Computed values

According to HISS, Ge2 Sc5 Te2 [Cmce] has a N(E) within ~0.4 eV of E$_{F}$ of 0.621 states/eV per atom.
According to DFT-r2SCAN, Cd replacing Al (next to 6 Al, 4 Pt and 4 Rh) in Al3 Ni1 Pt1 Rh1 [P4mm] (1 in every 12 substituted) has a N(E) within ~0.4 eV of E$_{F}$ of 0.357 states/eV per atom.
According to optB88-vdW, Ca1 Ir2 Sn2 [Cmme] has a N(E) within ~0.4 eV of E$_{F}$ of 0.480 states/eV per atom.
At the rVV10 level, VSe5 [Cmcm] (remark: doubtful: the k-mesh, or the interpolation on it, may be too coarse) shows a N(E) within ~0.4 eV of E$_{F}$ of 0.271 states/eV per atom.
At the HLE17 level, the neutral Ru vacancy (site 1 of 3) in Rh1 Ru3 Y4 [P4/mmm] (32-site supercell) shows a N(E) within ~0.4 eV of E$_{F}$ of 0.612 states/eV per atom.
At the DFT-HSE06 level, a neutral Cu-on-Si antisite (site 1 of 2) in Cu2Si [P-62m] (27-atom cell) shows a N(E) within ~0.4 eV of E$_{F}$ of 0.207 states/eV per atom.
At the r²SCAN+SOC level, Ti substituting for Al (site 3 of 3) in MoAl5 [P6322] (1 in 30) shows a N(E) within ~0.4 eV of E$_{F}$ of 0.229 states/eV per atom.
At the HSE12s level, Ni1 Ru3 Sc2 [R-3m] shows a N(E) within ~0.4 eV of E$_{F}$ of 0.433 states/eV per atom.
At the DFT-HSE06 level, Si replacing Pt in Al1 Pt3 [Pm-3m] (16.7% Si doping) shows a N(E) within ~0.4 eV of E$_{F}$ of 0.291 states/eV per atom.
At the DFT-r2SCAN level, a neutral Pd vacancy in TiPtPd [Pnma] (24-atom cell) shows a N(E) within ~0.4 eV of E$_{F}$ of 0.636 states/eV per atom.
According to DFT (LDA), neutral H in an interstitial position in ordered Hf$_{2}$Sn$_{0.5}$Ge$_{0.5}$ [P4/mcc] (24-site supercell) has a N(E) within ~0.4 eV of E$_{F}$ of 0.453 states/eV per atom.
At the revTPSS level, Au replacing Cu in Ba2 Cu1 Sr2 [P4/mmm] (25% Au doping) shows a N(E) within ~0.4 eV of E$_{F}$ of 1.125 states/eV per atom.
According to DFT-r2SCAN, Sn substituting for Al in Nb2AlC MAX phase [P63/mmc] (25% Sn) has a N(E) within ~0.4 eV of E$_{F}$ of 0.402 states/eV per atom.
According to r²SCAN+SOC, Ca replacing Nb in A15 Nb$_{3}$Au (1 in every 24 substituted) has a N(E) within ~0.4 eV of E$_{F}$ of 1.040 states/eV per atom.
At the DFT-PBEsol level, Ca5 Mg1 [P-62m] shows a N(E) within ~0.4 eV of E$_{F}$ of 1.202 states/eV per atom.
At the DFT-r2SCAN level, Zr substituting for Hf in HfTaGe [I4/mmm] (10% Zr) shows a N(E) within ~0.4 eV of E$_{F}$ of 0.420 states/eV per atom.